DFT (r2SCAN) gives triclinic Pt3Ni (P-1) a density of 18.49 g/cm³, an energy above competing phases of 3 meV/atom, a cohesive energy of 5.52 eV/atom and a states at Fermi level of 0.69 per eV per atom.